We ran GGA-PBEsol on the band of the bend of CH bonded to two C and Hf (mixed with the C-C stretch of CH bonded to two C and Hf; the 3rd highest in wavenumber of 5 such; 2 modes per cell) at the reacting site before the step O-Hf(C5H5)(NMe2)2* → O-HfH(C5H5)(NMe2)* + MeN=CH2 (earlier: HfCp(NMe2)3 binds at O-H and loses NMe2 as HNMe2) on OH-terminated α-cristobalite SiO2(101) with 4.9 single Si-OH groups per nm² (1.6 nm² surface cell) (remark: not checked against measurements) and found that its surface-normal component of the infrared intensity per cell is 8.8 km/mol.

We ran GGA-PBEsol on the band of the Si-H stretch of SiH bonded to three Si (one mode per cell) at the reacting site after the step SiH4(g) → SiH3* + H* (at neighbouring atoms of two dimers in one row (bare Si and bare Ge)) on clean 2×1-reconstructed Si(001) surface (2.4 nm² surface cell) (remark: not checked against measurements; the product may have lower forms) and found that its surface-normal component of the infrared intensity per cell is 9.3 km/mol.

We ran GGA-PBEsol on the band of the O-H stretch of OH bonded to Hf (one mode per cell) at the reacting site before the step O-H* + SiMe2(NMe2)2 → O-SiMe2(NMe2)* + HNMe2 on hydroxylated monoclinic HfO2(-111), with 2.3 terminal OH and 2.3 bridging OH per nm² (1.3 nm² cell) (remark: not checked against measurements) and found that its surface-normal component of the infrared intensity per cell is 10 km/mol.

We ran GGA-PBEsol on the band of the O-H stretch of OH bonded to two Al (the higher in wavenumber of 2 such; 2 modes per cell) at the reacting site before the step O-H* + HfCl4 → O-HfCl3* + HCl on hydroxylated α-Al2O3(0001), with 15.3 bridging OH per nm² (1.4 nm² cell) (remark: not checked against measurements; rough, from few k-points) and found that its sum of the two in-plane components of the infrared intensity per cell is 9.0 km/mol.

We ran GGA-PBEsol on the band of the O-H stretch of OH bonded to Al (2 modes per cell) on AlN(0001), with OH on three in four of the top Al atoms and H2O on the rest (1.0 nm² cell) (remark: not checked against measurements; the slab has an unscreened polarization field; rough, from few k-points) and found that its sum of the two in-plane components of the infrared intensity per cell is 120 km/mol.

We ran rev-vdW-DF2 on the band of the up-and-down vibration of H bonded to three Co (one mode per cell) at the reacting site after the step EtSH → SEt* + H* (EtSH dissociates at a bond to H) on clean Co(0001) (0.8 nm² surface cell) (remark: not checked against measurements; the product may have lower forms) and found that its surface-normal component of the infrared intensity per cell is 0.0 km/mol.

We ran GGA-PBEsol on the band of the bend of NH bonded to two Si (2 modes per cell) at the reacting site before the step N-H* + Si(nPr)Cl3 → N-Si(nPr)Cl2* + HCl on β-Si3N4(0001) surface terminated with 6.0 NH2 and 6.0 NH per nm² (1.5 nm² surface cell) (remark: not checked against measurements; rough, from few k-points) and found that its sum of the two in-plane components of the infrared intensity per cell is 390 km/mol.

We ran GGA-PBEsol on the band of the symmetric Mo-O stretch of O bonded to Mo (one mode per cell) at the reacting site after the step C-H* + MoO2Cl2 → C-MoO2Cl* + HCl on H-passivated diamond(111) with a single H on each top-layer C (0.9 nm² surface cell) (remark: not checked against measurements; the product may have lower forms) and found that its surface-normal component of the infrared intensity per cell is 16 km/mol.

When the band of the bend of GeH bonded to three Ge (6 modes per cell) at the reacting site after the step O-H* + HfCl4 → O-HfCl3* + HCl on dimerized Ge(100)-(2×1) slab with one Ge–OH and one Ge–H bond per dimer (all Ge–OH on the same side of the row) (1.3 nm² surface cell) is calculated with GGA-PBEsol (remark: not checked against measurements; the product may have lower forms; rough, from few k-points), the sum of the two in-plane components of the infrared intensity per cell is 3000 km/mol.

When the band of the torsion of SH bonded to Zn (mixed with the bend of SH bonded to three Zn; the higher in wavenumber of 2 such; one mode per cell) on one-third dissociated H2S monolayer on zinc-blende ZnS(110) (one molecule per surface Zn, fragments SH and H) (1.2 nm² surface cell) is calculated with r²SCAN+rVV10 (remark: not checked against measurements), the surface-normal component of the infrared intensity per cell is 0.1 km/mol.

We ran GGA-PBEsol on the band of the Si-O stretch of OH bonded to Si (mixed with the motion of the slab's own bonds; the lower in wavenumber of 2 such; 11 modes per cell) on 4H-SiC(0001) passivated with one OH group per surface silicon (1.0 nm² surface cell) (remark: not checked against measurements; an idealized termination; rough, from few k-points) and found that its sum of the two in-plane components of the infrared intensity per cell is 290 km/mol.

When the band of the symmetric Si-Cl stretch of Cl bonded to Si (mixed with the Si-Si stretch of SiH bonded to two Cl and Si; one mode per cell) at the reacting site after the step SiH2Cl2(g) → SiHCl2* + H* (at the two atoms of one dimer (bare Si and bare Si)) on clean Si0.5Ge0.5(001)-2×1 (2.5 nm² surface cell) is calculated with r²SCAN+rVV10 (remark: not checked against measurements; this method's intensities are noisy on Si and Ge, and weak ones by twofold or more; the product may have lower forms), the surface-normal component of the infrared intensity per cell is 21 km/mol.